First-principles data

RPBE//r2SCAN+rVV10 gives the reaction O-H* + O-SiH2(NEt2)* → (O)2SiH2* + HNEt2 (later ligand exchange; following O-H* + SiH2(NEt2)2 → O-SiH2(NEt2)* + HNEt2; the grafted Si is bonded to one O of the surface) on amorphous SiO2 with 4.1 OH/nm² (surface cell area 1.45 nm²) (remark: r2SCAN+rVV10 missed its lab check on barriers; may be largely strain; one patch of a glass that a learned potential made) an activation energy barrier (E_a) of 0.53 eV, a reverse activation barrier measured from the adsorbed final state of 0.57 eV and a max(E_j − E_i) over all states i and later states j of the reaction path, including the desorbed state of 0.53 eV.